Simulation summary

Compound & System & Functional & Remark & Parent bulk phase energy with the monoclinic (P21/c) bulk set to zero [meV per cation] \\
\hline
freestanding (110)-oriented tetragonal Hf$_{0.5}$Zr$_{0.5}$O$_2$ (P42/nmc) thin film with a thickness of 6 cation layers & 3.6 x 3.6 x 5.2 Å reference cell for hkl, interleaved Hf and Zr planes, top and bottom surfaces each with 1 HCl adsorbed per 26 Å² cell & r²SCAN+rVV10 & not checked against measurements & 94.9 \\
free-standing (011) slab of polar orthorhombic (Pca21) HfO$_2$ with 8 cation layers & c as the polar axis, negative surface decorated with H⁺ and positive surface with OH⁻, 1 of each per 1×2 cell of area 74 Å² & r²SCAN on r²SCAN+rVV10 geometries & not checked against measurements & 61.7 \\
free-standing (001) slab of polar orthorhombic (Pca21) ZrO$_2$ with 6 cation layers & polar direction c, O → 2 F exchanges at a density of 2 per 27 Å² per surface, face signs follow the as-cut polarization & one-shot HSE06 on r²SCAN+rVV10 orbitals and geometries & not checked against measurements & 62.4 \\